Calculations on the loss of one H atom from adsorbed CH₃OH to the Ir(111) surface, leaving CH₃O* and H*, at an oxygen precoverage of 9.7 atoms per nm² (1.03 nm² cell) with RPBE//rev-vdW-DF2 (remark: not checked against measurements; the layer rearranges into a higher form than its reference, and a lower one may exist; the search may have missed a lower arrangement of the layer) yield a reaction energy with each species adsorbed separately of 1.10 eV.